First-principles data

compound  symmetry  case  method  remark  result
amorphous In-Zn-O with In:Zn = 2:1  -  O atom (bonded to 4 In at 2.06 to 2.30 Å), melt-quench model no. 7, without defects  LAK on r²SCAN geometries  such values missed their lab check; a learned potential made the glass  ¹⁷O quadrupolar coupling constant C_Q 1.80 MHz
cleavage of the Si–H bond in Si(SiH3)3-H (Si cluster model) by aqueous HF2⁻  -  1 explicit waters beyond the reactants, c(etchant) = 1 mol/L, associative  ωB97M-V/C-PCM//B3LYP-D4  this method missed its lab check; the change with temperature is unreliable; rough, as its top isn't a saddle; with so few waters the barrier may be far off  log10 of the Eyring rate constant per bond (s⁻¹) at 80 °C and 1 M etchant -2.1
loss of one Cl from adsorbed Mo((CH3)3CN)2Cl2 to give adsorbed Mo((CH3)3CN)2Cl and an adsorbed Cl atom on Mo(110) carrying 11.4 O per nm²  -  in-plane cell area 1.75 nm²  harmonic transition-state theory on RPBE//rev-vdW-DF2  the layer has a lower arrangement that the search missed; the barrier may be too high, as the path starts above the reactants' lowest state; the layer rearranges into a higher form than its reference, and a lower one may exist; may be too fast, as any rise to the separated fragments isn't counted  log₁₀ of the reaction probability per gas-surface collision at 300 °C, without blocking by the layer -32.2
amorphous In-Zn-O with In:Zn = 1:5  -  Zn atom (bonded to 4 O; 3.85 Å from the defect) at interstitial H (charge +1; as a hydroxyl; nearest metals Zn at 2.4 Å, Zn at 2.4 Å, Zn at 2.5 Å, In at 2.7 Å and Zn at 2.7 Å)  r2SCAN  not checked against measurements; a learned potential made the glass; without the cell's charged background, about 0.2 eV higher per unit of positive charge; with the core hole its sign may differ  initial-state Zn 1s core-level binding energy shift relative to the Zn average in the defect-free film -0.03 eV; Zn 1s BE shift (initial state only, same atom, defective minus pristine) 0.15 eV
BiSbTe3  P2/m  Sr at the Bi position, ordered alloy  r²SCAN+rVV10  -  shortest Sr–Te separation, defect charge -1 3.22 Å; off-centre displacement of the Sr atom at charge -1 0.04 Å
substitutional Ru (Ni site) at the (011) twin boundary of NiSi in the MnP structure  -  3.01 solute atoms/nm²  r²SCAN + Landauer transport  this method missed its lab check on pure metals' clean boundaries; may not be converged  RA_doped − RA_clean 0.43 fΩ m²; specific resistance 2.27 fΩ m²; mean electron reflection probability 56.2 %; areal Landauer conductance 0.2472 ×10¹⁵ S/m²
Si(100)-(2×1):H with one H bonded to each Si of every dimer  -  band of the Si-H stretch of SiH bonded to three Si (2 modes per cell) at the reacting site after the step Si-H* + CoCp2 → Si-C5H5* + CoH(C5H5), in-plane cell area of 1.2 nm²  r²SCAN+rVV10  the product may have lower forms  intensity-weighted average harmonic wavenumber 2187 cm⁻¹; anharmonic wavenumber estimated from a Morse potential 2108 cm⁻¹; ω_harm (D in place of H) 1573 cm⁻¹
amorphous In-Ga-Zn oxide (In:Ga:Zn = 4:1:1)  -  In atom (with a share of the trapped electrons; neighbours O at 2.10, 2.14 and 2.41 Å; nearest metal Zn at 2.80 Å; 1.52 Å from the defect) at an O vacancy (charge 0; the missing O was bonded to 3 In and 2 Zn; nearest metals In at 1.5 Å, In at 2.3 Å, In at 2.4 Å, Zn at 2.4 Å and Zn at 2.5 Å)  HSE06 on r²SCAN geometries  such values missed their lab check, which had only other elements; a learned potential made the glass  QCC C_Q for In-115 437 MHz; η (EFG) 0.53
cubic Sc2O3  Ia-3  In migration by the interstitial mechanism, path: the lowest for long-range travel, charge +1  PBEsol  a rival form or path lies close; not checked against measurements  volume of migration, defined as +∂E_m/∂p 9.2 Å3; minimum ∂E_m/∂ε_biax over orientations, (001) plane, tensile strain positive -121 meV/%; highest slope of migration energy vs. tensile biaxial strain in the (001) plane among hop orientations -103 meV/%; min. dE_m/dε over orientations (uniaxial stress ∥ [110], tensile ε > 0) -88 meV/%; maximum strain derivative of the migration barrier over orientations, uniaxial stress along [110] (tensile strain positive) -4 meV/%
gaseous NbF5(C2H4)  -  name: (ethylene)pentafluoroniobium  G0W0@ωB97X-D3(BJ)//ωB97X-D3(BJ)  not checked against measurements  E_B of occupied level 1 (numbered from the HOMO, degenerate levels grouped) 11.9 eV; E_B of occupied level 2 (numbered from the HOMO, degenerate levels grouped) 14.2 eV; E_B of occupied level 3 (numbered from the HOMO, degenerate levels grouped) 14.4 eV; E_B of occupied level 4 (numbered from the HOMO, degenerate levels grouped) 15.0 eV; E_B of occupied level 5 (numbered from the HOMO, degenerate levels grouped) 15.5 eV; E_B of occupied level 6 (numbered from the HOMO, degenerate levels grouped) 15.6 eV
the gas-phase dissociation Co(CO)(NO)(py) → Co(CO)(py) + NO  -  py: pyridine  B2GP-PLYP-D3(BJ)//ωB97X-D3(BJ)  not checked against measurements; spin-contaminated; an electronic state is unsure  0 K bond dissociation energy 1.47 eV
CoSi2  -  open step along [11-2] on the (111) surface, fluorite structure, unreconstructed, terrace ending in a whole Si-Co-Si layer, one layer high, from the vicinal (597) surface with terraces 13.2 Å wide, lowest-energy edge termination in PBEsol at midway chemical potentials, whose least coordinated atom is Si with 5 neighbours, with 1 more Si atom per period than the crystal and its terraces would have  LDA on rescaled PBEsol geometries  the same calculation in r2SCAN+rVV10 missed its lab check  E_step per period (μ halfway between the pure-element limits) 1409 meV; step line energy at the midpoint of the chemical potential range bounded by the pure elements 217.5 meV/Å; step formation energy per period in the Co-rich limit (μ_Co of pure Co) 1870 meV; step formation energy per period in the Si-rich limit (μ_Si of pure Si) 947 meV
AlN (aluminum nitride)  -  Be at the Al position complexed with Ge at the Al position, charge -1, spin 1/2, about Cs symmetry, nucleus: Al with 4 N at 1.86 to 1.90 Å, 3.16 Å from the atom with the most spin, mean of 2 alike  PBEsol on HSE06 geometries  this charge is never the stable one  ²⁷Al quadrupolar coupling constant 1.72 MHz; local spin population from Voronoi analysis 0.011 electrons
non-crystalline In–Ga–Zn oxide with [In]:[Ga]:[Zn] = 1:2:1  -  nearest metal to an H on metal at an O vacancy holding one H (charge +1)  LAK on r²SCAN geometries  such values missed their lab check; a learned potential made the glass; some sites include a lasting rearrangement of the glass  magnitude of the ⁶⁷Zn quadrupole coupling constant C_Q, averaged over 4 sites where the metal is Zn 21.5 MHz; ⁶⁷Zn NMR quadrupolar coupling magnitude abs(C_Q), lowest of 4 Zn sites 13.6 MHz; 4-site maximum of the magnitude of C_Q = eQV_zz/h for Zn-67 where the atom in question is Zn 35.1 MHz; 1σ variation over 4 Zn sites in the unsigned ⁶⁷Zn NMR quadrupolar coupling C_Q 9.4 MHz; mean abs(C_Q) of ⁷¹Ga for 18 sites with Ga as that atom 20.8 MHz; smallest magnitude of the ⁷¹Ga quadrupole coupling constant C_Q over 18 sites where the metal is Ga 3.7 MHz
pristine Ir(111)  -  band of the Ir-C stretch of CH2 bonded to C and Ir (mixed with the skeletal bend at CH2 bonded to two C; one mode per cell) at the reacting site after the step Ru(EtCp)2 → C14H17Ru* + H* (Ru(EtCp)2 dissociates at a C-H bond of an ethyl's CH3), in-plane cell area of 1.0 nm²  rev-vdW-DF2  such values missed their lab check in r2SCAN+rVV10; the product may have lower forms  band position (harmonic approximation) 461 cm⁻¹
diamond (carbon)  -  substitutional Zr dopant, net spin moment: 0 μB for charge 0, 1 μB for charge -1  HISS  such values missed their lab check  Franck–Condon energy E_FC in final charge state 0, from the ground-state geometry of initial charge state -1 0.13 eV; dimensionless Huang–Rhys coupling constant S for the defect relaxing in charge state 0 from its charge -1 geometry 4.9; effective vibrational quantum ħΩ at charge 0 along the generalized coordinate Q between charge states 0 and -1 27 meV; Franck–Condon energy E_FC in final charge state -1, from the ground-state geometry of initial charge state 0 0.69 eV; dimensionless Huang–Rhys coupling constant S for the defect relaxing in charge state -1 from its charge 0 geometry 30; effective vibrational quantum ħΩ at charge -1 along the generalized coordinate Q between charge states 0 and -1 23 meV
amorphous In-Zn-O with In:Zn = 1:3  -  Zn atom (bonded to 4 O; 3.29 Å from the defect) at two interstitial H from a split H2 (charge 0; as one H on metal and a hydroxyl; the metals nearest to either H are Zn at 1.6 Å, Zn at 1.7 Å, Zn at 2.5 Å, Zn at 2.5 Å and In at 2.7 Å)  r2SCAN  such values missed their lab check; a learned potential made the glass; includes a lasting rearrangement of the glass  ⁶⁷Zn quadrupolar coupling constant C_Q 21.0 MHz; η (EFG) 0.65
Ti2AlN  P63/mmc  Ir hopping between interstitial positions  r2SCAN  not checked against measurements  activation energy for migration within the (001) plane 0.34 eV; upper-bound activation energy for migration in three dimensions 9.35 eV; solution energy at the highest saddle point, relative to bulk Ir 0.95 eV
SiHOC(CH3)(CHC(CH3)(O)) on Pt(111)  -  -  rev-vdW-DF2  -  Si-H bond length of the adsorbed species 1.49 Å
a Si vacancy near the interface of SiO2 on relaxed Si0.25Ge0.75(001)  -  0.2 Å into the amorphous SiO2 from interface 1, at a site bonded to 2 O + 2 Si  HSE06  one site in one model; the defect moves or rebonds away from this site; includes a wider rearrangement of the stack; not converged with the cell's size; this method missed its lab check  0/-2 CTL relative to the Si0.25Ge0.75 VBM 0.77 eV; (0/-2) charge transition level below the CBM of Si0.25Ge0.75 0.06 eV; ε(0/-2) − E_VBM, a-SiO2 5.12 eV; (0/-2) charge transition level below the CBM of amorphous SiO2 2.35 eV
HCOOH* on Rh(211) with C5H5 preadsorbed at 1.7 nm⁻²  -  in-plane cell area 1.78 nm²  r²SCAN+rVV10//rev-vdW-DF2  the same calculation in rev-vdW-DF2 missed its lab check on clean surfaces; the search may have missed a lower arrangement of the layer; the slab's lower magnetic state isn't used; the clean surface's cell may differ in width  E_ads − E_ads(clean surface), positive if weaker 0.01 eV
gaseous Mo(CO)(CNMe)  -  name: carbonyl(methyl isocyanide)molybdenum  binary-encounter-Bethe (BEB) theory on G0W0 levels//ωB97X-D3(BJ)  not checked against measurements; a ground state's spin is unsure  maximum total EI cross section 18.7 Å²; position of the maximum in the electron ionisation cross-section 70 eV
single Cl atom inserted into amorphous Ta50Si20N30  -  in one cell, at the highest saddle of the easiest endless path, with nearby atoms Ta 2.24, Si 2.40, Ta 2.41, N 2.51, Ta 2.54 Å away, without zero-point energy  r2SCAN  not checked against measurements; the glass itself settled at a site, which makes this unsure; for H in metallic glasses such barriers are mostly above the measured ones; a learned potential made the glass  diffusion activation energy E_D 4.62 eV
reaction [Pt(NO3)(H2O)3]⁺(aq) ⇌ [Pt(NO3)(OH)(H2O)2](aq) + H⁺(aq)  -  ligand, in any protonation state: nitrate  ωB97M-V/SMD//B3LYP-D4 with no outer waters and a literature proton hydration energy  this method missed its lab check; the method's mean absolute error on like measurements is 4.1 log units  pK_a at 25 °C -1.6; standard Gibbs free energy change for the reaction at 25 °C -9.1 kJ mol⁻¹